DFT results

Compound	System	Method	Remark	¹⁷O quadrupole coupling constant (C_Q) [MHz]	EFG tensor asymmetry
low-density a-InGaZnO4 model with ρ = 5.53 g·cm⁻³	O atom (bonded to 2 In and 2 Zn; to 2 In and 1 Zn without the defect; 3.69 Å from the defect) at interstitial H (charge +1; as a hydroxyl; nearest metals In at 2.6 Å, In at 2.6 Å, In at 2.7 Å, Ga at 2.8 Å and Ga at 2.8 Å)	r2SCAN	such values missed their lab check; a learned potential made the glass; includes a lasting rearrangement of the glass	-3.59	0.57